Computed values

Within MGGAC, Mg2Al3InTe8 in Pm is found to have a reciprocal of the direction-averaged inverse hole effective mass of 0.633 mₑ. Within LDA, neutral interstitial N (N_i) in orthorhombic Cr2CaB6 in No. 71 (supercell size: 27 atoms) is found to have a density of states within about 0.4 eV of the Fermi energy of 0.432 states/eV per atom. Within GLLB-SC, cadmium germanium phosphide chalcopyrite is found to have a calculated band-gap energy of 1.60 eV. Experimentally, it has a band gap of 1.8 eV (chalcopyrite, 298 K). The (100) surface of Sc2Pd2Sn in P4/mbm (7.5 Å film) was studied in r²SCAN, where its E_vac − EF equals 3.58 eV. W replacing Mo (WMo) in orthorhombic Mo2CaO4 in No. 74 (1/8 substitution) was studied in HSE06, where its a equals 6.816 angstrom, its c equals 7.289 angstrom, its avg. dopant–NN distance (6 neighbors) equals 2.126 angstrom and its change in cell volume per atom equals -0.557 %. Bi replacing Sn (Bi_Sn) (site 2 of 4) in trigonal Sn4VS3Se7 in No. 156 (1/12 substitution) was studied in r2SCAN+D3(BJ) (remark: doubtful: the cells may differ in a second way, such as a distortion that only some of them made, so their differences needn't come from the stated change), where its total spin moment per cell equals 3.263 Bohr magnetons. Within r²SCAN, Si replacing P (SiP) (next to 1 B) in orthorhombic Ga2B3P5 in No. 44 (1/15 substitution) is found to have a substitution energy of 1.55 eV. Within HSE06, a sheet of ScInTe3 in Cmc21 (1 layer) is found to have a conduction band minimum below the vacuum level of 4.38 eV. Within LDA, a neutral Ge monovacancy (VGe) in orthorhombic CoGeTe in No. 61 (relative to the pure elements, supercell of 24 atoms) (remark: doubtful: it includes the strain energy of another functional's geometry) is found to have a formation enthalpy of 3.13 eV. orthorhombic Cu2SiSe3(1 0 0) in No. 44 (11.7 Å thin film) was studied in GGA-PBEsol, where its conduction band minimum below the vacuum level equals 4.74 eV. A neutral Ca monovacancy (VCa) (6-fold site) in tetragonal Pd2Ca3 in No. 127 (30-atom cell, Ca-rich growth conditions) was studied in vdW-DF3-opt2 (remark: doubtful: it includes the strain energy of another functional's geometry), where its formation enthalpy equals 2.68 eV. Sn replacing As (SnAs) in orthorhombic Ti2As in No. 62 (1/8 substitution) was studied in LDA (remark: doubtful: it includes the strain energy of another functional's geometry), where its substitution energy equals 2.34 eV. Within r2SCAN+rVV10, P replacing Si (PSi) (site 4 of 10) in trigonal SnGe2Si5 in No. 156 (1/30 substitution) is found to have a density of states within about 0.4 eV of the Fermi energy of 0.137 states/eV per atom. Within SOGGA, cubic MoW2Ta(1 1 0) in No. 225 (9.0 Å thin film) (remark: doubtful: it includes the strain energy of another functional's geometry) is found to have a surface energy of 3.48 J/m^2. Within GGA-PBEsol, La substituting for Sr in SrFeB in P4/nmm (1 in 8) is found to have an a of 3.672 angstrom, a c of 8.644 angstrom, an avg. dopant–NN distance (9 neighbors) of 2.934 angstrom and a change in cell volume per atom of -1.198 %. Within SCAN+rVV10, Sb replacing Se (SbSe) (site 1 of 5) in monoclinic Ge8SSe7 in No. 8 (1/14 substitution) is found to have a calculated max. energy gap near EF of 0.679 eV and a calculated HOMO-LUMO energy gap ΔEHL of 0.000 eV.